Ge4SeS3 in Pm by HSE06 (remark: doubtful: it includes the strain energy of another functional's geometry) -> mixing energy relative to GeSe and GeS in the Pnma structure 4.888 meV per atom